DFT results

Task: estimate the B3LYP-D4/C-PCM result for the intermediate that forms as the OH⁻ ion splits the Ga–Sb bond of an aqueous GaCl2(H2O)-SbH2 cluster used to model GaSb (3 further explicit waters, etchant at 1 mol/L, hydrolysis; at this point: with the bond broken and no new group other than water on the metal).
Answer: Ga–Sb_LG distance (LG: leaving group) 4.543 Å